According to PBEsol, a neutral He interstitial in CuIn [I4/m] (24-atom cell, In-rich) has a formation energy of 1.0 eV.